Simulation summary

At the PBEsol level, AlCV2 MAX phase (at 12 GPa) shows a change in volume of -5.560 %.
At the PBEsol level, tetragonal H2Ti (at 5 GPa) shows a change in volume of -3.110 %.
According to PBEsol, 3R-AlCuO2 (at 6 GPa) has a change in volume of -3.192 %.
According to PBEsol, N2Sr2Zn (No. 139) (at 20 GPa) has a change in volume of -16.99 %.
At the PBEsol level, wurtzite BeO (P63mc) (at 20 GPa) shows a change in volume of -7.583 %.
At the PBEsol level, breithauptite (NiSb) (P63/mmc) (at 10 GPa) shows a change in volume of -6.406 %.
At the r2SCAN level, CaSb2Zn2 (No. 164) (at 1.5 GPa) shows a change in volume of -2.799 %.
At the PBEsol level, D022 Al3Ta (No. 139) (at 3 GPa) shows a change in volume of -2.052 %.
At the PBEsol level, B11 AgZr (No. 129) (at 9 GPa) shows a change in volume of -6.207 %.
According to r2SCAN, cristobalite-type AsBO4 (at 3 GPa) has a change in volume of -4.931 %.
At the PBEsol level, Be (P63/mmc) (at 1.5 GPa) shows a change in volume of -1.181 %.
At the PBEsol level, w-InN (at 1.5 GPa) shows a change in volume of -1.073 %.
According to PBEsol, NaO2Tl (No. 166) (at 3 GPa) has a change in volume of -3.353 %.
At the PBEsol level, AuGeLu (No. 186) (at 4 GPa) shows a change in volume of -3.417 %.